crystal & symmetry & method & remark & result \\
\hline
silver indium sulfide AgIn$_5$S$_8$ & No. 111 & r2SCAN & - & m$_h$* (harmonic average over directions) 1.316 m0 \\
Tl$_2$SeBr$_6$ & No. 87 & LDA & doubtful & m$_h$* (harmonic average over directions) 0.968 m0 \\
Cs3AgAuI & I4/mmm & AM05 & - & m$_h$* (harmonic average over directions) 0.289 m0; E$_{mix}$ (ref. Cs$_3$Au$_2$I and Cs$_3$Ag$_2$I, both P4/mmm) 3.031 meV atom⁻¹ \\
BaSn2S3 & I4/mmm & r2SCAN & - & m$_h$* (harmonic average over directions) 0.139 m0; median ħω of optical transitions 2.853 eV \\